First-principles data

Mg3ZnMo4O16 (C2, no. 5) by DFT (r2SCAN) -> ΔE_mix vs. P2/c ZnMoO4 and P2/c MgMoO4 -0.298 meV atom⁻¹